Zn<sub>3</sub>MgHg<sub>2</sub>S<sub>6</sub> (space group Cm, #8) was studied in DFT (LDA) (remark: doubtful: it includes the strain energy of another functional's geometry), where its ΔH<sub>mix</sub> relative to HgZn<sub>2</sub>S<sub>3</sub> (R3m) and HgMg<sub>2</sub>S<sub>3</sub> (R3m) equals 7.653 meV atom⁻¹.